Calculated properties

With DFT (r2SCAN), we obtain for Mg₄Te₇O (R3) (remark: doubtful: the cell and its end members may not have kept one structure) a mixing enthalpy with respect to Pa3̄ MgO₂ and Pa3̄ MgTe₂ of 58.85 meV atom⁻¹.
With DFT (r2SCAN), we obtain for Mg4Te5O3 (R3) (remark: doubtful: the cell and its end members may not have kept one structure) a mixing enthalpy with respect to Pa3̄ MgO₂ and Pa3̄ MgTe₂ of 113.8 meV atom⁻¹.